Simulation summary

## Sr2TiMoO6 [I4/m, no. 87]
r2SCAN+U results
mean atomic volume: 12.4 Å3/atom

## LiLuSe2 [I41/amd]
HSE06 results
enthalpy of formation: -1.83 eV/atom